Calculated properties

| Compound | Symmetry | Case | Theory | Remark | Result |
|---|---|---|---|---|---|
| Ru (ruthenium metal) | No. 194 | pair of substitutional nickel (replacing ruthenium) and interstitial oxygen atoms, periodic simulation cell of 96 sites | DFT (r2SCAN) | - | Ni–O interatomic distance (most energetically favourable geometry identified) 1.75 Å |
| uncoated wurtzite-phase ZnO (10-10) | - | ordered monolayer of the phosphonic acid C12H11O3P (R-PO(OH)2 → RPO3H* + H*, R = biphenyl-4-yl, H* on a surface anion), 2-molecule cell, 3.98 molecules/nm² | r2SCAN+rVV10 on rev-vdW-DF2 geometries | this kind of calculation missed its lab check; such changes were mostly too negative; protons moved, so the layer isn't quite the equation's product | Φ_coated − Φ_uncoated (step in E_vac at zero band bending) -0.47 eV |
| indium gallium oxide (amorphous, 1 In per 2 Ga) | - | O atom (bonded to 1 In and 2 Ga; 1.95 Å from the defect) at interstitial H (charge -1; as a hydroxyl; nearest metals Ga at 2.5 Å, In at 2.7 Å, Ga at 2.8 Å, Ga at 3.0 Å and In at 3.1 Å) | HSE06 on r2SCAN geometries | such values missed their lab check; a learned potential made the glass; metals trap two of the electrons, and in HSE06 such forms are almost never as stable as charge +1 | electric quadrupole coupling constant C_Q of the O-17 nucleus 5.02 MHz |
| TiSi2 (titanium disilicide) | No. 63 | freestanding (001) thin film (t = 1.78 nm), 10-monolayer film, J ∥ [100], 300 K | DFT (r2SCAN) | not checked against measurements | Sharvin conductance per unit width with EF shifted by -0.2 eV 7.80 G₀/nm; Sharvin conductance per unit width with EF shifted by -0.1 eV 7.35 G₀/nm; Sharvin conductance per unit width with EF shifted by +0.1 eV 5.04 G₀/nm; Sharvin conductance per unit width with EF shifted by +0.2 eV 5.76 G₀/nm |
| P21/c monoclinic phase of HfO2 with Ti dopants occupying 12.5% of cation sites | - | in-plane lattice fixed to the polar phase's (001) plane at +2% biaxial strain, most stable orientation of this phase, one Hf28Ti4O64 special quasirandom structure | DFT-PBEsol | not checked against measurements | energy relative to the polar orthorhombic Pca2_1 film -90.8 meV per formula unit |
| SiO2/Si(110) interface | - | O atom (bonded to 2 Si at 1.61 to 1.65 Å with an angle of 152°; 3.4 Å from the defect's centre; 0.4 Å into the amorphous SiO2 from the interface) at interstitial O (charge 0; 0.7 Å into the Si from the interface) in a stack | hybrid DFT (HSE06) | one small model of the interface | net charge on O from ground-state IAO population analysis -0.91 e |
| monoclinic zirconium oxide | - | Sc replacing Zr complexed with C replacing O, charge +1, spin 1, on the O site with 3 Zr at a mean 2.09 Å, about C1 symmetry, nucleus: Sc with 6 O at 2.03 to 2.22 Å and 1 C at 2.37 Å, part of the defect, 2.37 Å from the atom with the most spin | DD-PBE0 on HSE06 geometries | not checked against measurements; the sign means little, as η is near 1 | CQ(⁴⁵Sc) 15.2 MHz |
| amorphous indium gallium oxide (In:Ga = 1:1 in atomic ratio) with interstitial hydrogen | - | model 7 (180 atoms/cell), Fermi level at EC, reservoir ½H2 | HISS | a learned potential made the glass; not checked against measurements | formation energy of the charge -1 defect at its most stable site, with only hydrides counted in the -1 state 0.47 eV |
| bixbyite indium sesquioxide | No. 206 | Zr replacing In complexed with Ga replacing In, charge +1, on the In site with 6 O at 2.18 Å and the In site with 6 O at 2.13 to 2.23 Å, atom: O with 1 Zr at 2.08 Å, 1 Ga at 2.11 Å and 2 In at 2.29 Å, 2.1 Å from the defect | HSE06 ΔSCF on r2SCAN geometries | such values missed their lab check | O 1s core-electron binding energy shift (ΔCEBE) relative to the pristine lattice 0.40 eV |
| O-deficient site (V_O) with 2 F added, close to the a-La2O3/a-SiO2 interface | - | 1.8 Å deep in a-La2O3, measured from interface 1 | hybrid DFT (HSE06) | one site in one model; a metastable level; includes a wider rearrangement of the stack; involves a charge at which the stack's own anions bond to each other; this method missed its lab check | trap energy ET − EV for the +2/+1 transition, with respect to the a-La2O3 valence band 2.14 eV |
| reaction Ir(EtCp)(chd)* → Ir(cyclo[C(CHCH3)CHCHCHCH])(chd)* + H* on Ir(211) precovered with 1.6 (EtCp) per nm² | - | 1.82 nm² cell, chd: 1,3-cyclohexadiene | harmonic transition-state theory on RPBE//rev-vdW-DF2 | an adsorbate's ring lies on the surface, and has nearly left its metal; may be too fast, as any rise to the separated fragments isn't counted; the reactant is unbound in this method, so this means little | log10(k1/s⁻¹), forward step, T = 200 °C 1.1; log10(k1/s⁻¹), forward step, T = 300 °C 3.1; log10(k1/s⁻¹), forward step, T = 400 °C 4.5 |
| amorphous In-Zn oxide (In:Zn = 2:1) | - | In atom (bonded to 6 O; to 5 O without the defect; 2.50 Å from the defect) at interstitial H (charge -1; as a hydroxyl; nearest metals Zn at 2.3 Å, In at 2.5 Å, In at 2.7 Å, In at 2.8 Å and In at 2.9 Å) | LAK on r2SCAN geometries | such values missed their lab check, which had only other elements; a learned potential made the glass; it may ionize in a larger cell; metals trap two of the electrons, and in HSE06 such forms are almost never as stable as charge +1; the sign means little, as η is near 1 | ¹¹⁵In NQCC (C_Q) 171 MHz |
| the aqueous cleavage of the Zr-O bond of Zr(OH)3-OZr(OH)3 (a cluster model of ZrO2) by HF | - | 2 further explicit waters, etchant at 1 mol/L, a path on which the metal first binds the new group | r2SCAN-D4/SMD//B3LYP-D4 | this method missed its lab check; the change with temperature is unreliable; the metal has fewer neighbors than in many solids, so may react far more easily than its film; the metal may hold too few waters; ωB97M-V's barriers on metals are below measured ones; forms with a further bridge, which can be much lower, were left out | decadic logarithm of the Eyring–Polanyi rate per bond in s⁻¹ at 80 °C with etchant at 1 mol dm⁻³ 5.4 |
| the reaction CH3OH* → CH3O* + H* on Mo(321) precovered with 1.2 C6H6 per nm² | - | 1.67 nm² cell | r2SCAN+rVV10//rev-vdW-DF2 | the same calculation in rev-vdW-DF2 missed its lab check on clean surfaces' barriers; any barrier to entering the layer is left out | Ea,app (from the gas-phase reactant) -0.72 eV |
| Cu substituting for Sc at the coincidence interface of Al3Sc(111) with Ti(0001) | - | one solute atom per 0.87 nm², matched at 1:4 surface cells, rotated by 0°, Ti strained by -1.6% and -1.6% | DFT (r2SCAN) | not checked against measurements; an idealized interface, with no sites tried inside the Ti; the conductor would break within itself first | free-surface segregation energy from a substitutional site in bulk Al3Sc, solute on the Ti fracture surface (negative if bound) 0.35 eV |
| a bilayer of GaSe-type Ga2SSe (Se-Ga-Ga-S from the bottom) on GaS in AbbA CaaC stacking | - | sites lettered from the bottom, anions in capitals, strained to a common lattice | rev-vdW-DF2 | not checked against measurements; sensitive to the choice of valence shells | relative energy with respect to AbbA BccB stacking -3.16 meV per unit cell; d_int (distance between the layers' facing atomic planes) 3.181 Å |
| amorphous In-Zn oxide (In:Zn = 5:1) | - | O atom (of a hydroxyl; neighbours Zn at 2.17 Å (which has 5 O), In at 2.19 Å (5 O), In at 2.34 Å (6 O); H at 0.969 Å; 0.97 Å from the defect) at interstitial H (charge +1; as a hydroxyl; nearest metals Zn at 2.5 Å, In at 2.6 Å, In at 2.6 Å, In at 3.0 Å and Zn at 3.2 Å) | LAK with a full core hole on r2SCAN geometries | such values missed their lab check; a learned potential made the glass | shift in the O K-edge absorption threshold with respect to the same atom without the defect 1.58 eV; change in oxygen K-edge X-ray absorption centroid energy from that of the same atom without the defect 0.72 eV |
| low-k organosilicate glass (SiCOH) with a 1:1 CH3:Si ratio (Si22C22O33H66 supercell) | - | reaction Si-O + H2S → Si-SH + H-O of one molecule with one Si-O bond, single site chosen for a low-energy transition state: bond length 1.63 Å, Si under attack with 3 O and 1 C neighbors, departing O with 2 Si neighbors and a bond angle of 132° | r2SCAN+rVV10 | not checked against measurements; the glass is a bond-switching model | encounter complex energy relative to the infinitely separated molecule and glass -0.41 eV |
| otherwise adsorbate-free Si(001)(2×1) | - | band of the bend of CH bonded to three Si (2 modes per cell) at the reacting site before the step Cl* + H* → HCl(g) (at neighbouring atoms of two dimers in one row (Si-Cl and C-H)), 2.4 nm² per periodic cell | rev-vdW-DF2 | - | harmonic band position averaged over modes with intensities as weights 902 cm-1 |
| gaseous Zn(OSiH3) | - | name: (siloxo)zinc | binary-encounter-Bethe (BEB) theory on G0W0 levels//ωB97X-D3(BJ) | this method missed its lab check | peak electron-impact total ionization cross section (TICS) 8.91 Å² |
| tetragonal (P42/nmc) Hf0.5Zr0.5O2 with Al on 6.25% of the cation sites and F on 3.12% of the anion sites | - | stress-free, one quasi-random Hf15Zr15Al2O62F2 cell | DFT-PBEsol | the same calculation in r2SCAN+rVV10 missed its lab check | mean static relative permittivity at constant strain 48.2; ε_min^S (static, smallest principal value) 19.6; intermediate principal low-frequency dielectric constant at constant strain, ionic plus electronic 58.3; maximum principal value of the clamped static dielectric tensor (constant strain) 66.7 |
| bare (111)-oriented gold surface | - | ordered monolayer of the alcohol C8H18O (R-OH → RO* + ½ H2, R = octyl), 2-molecule cell, 3.92 molecules/nm² | optB88-vdW on rev-vdW-DF2 geometries | not checked against measurements; noisy by about 0.05 eV; without the herringbone reconstruction | surface work function prior to functionalisation 5.51 eV |
| subsurface N interstitial in Al-terminated γ-TiAl(110) | - | indices of the four-atom cell, 1.5 N atoms/nm², most stable site up to 2.15 Å deep | rev-vdW-DF2 | - | Δr_max (host atoms) 0.12 Å; host-lattice distortion energy E_dist 0.10 eV |
| clean AlAs(001)-c(4×4)β surface | - | reaction AsH2C(CH3)3(g) → AsHC(CH3)3* + H* (dissociative adsorption) at the two atoms of one dimer (bare As and bare As), middle dimer of the dimer group, 1.28 nm² slab cell | r2SCAN+rVV10 | other bonds change too | length of the newly formed As-As bond in the product 2.53 Å; d(H-As) of the new bond, product 1.51 Å |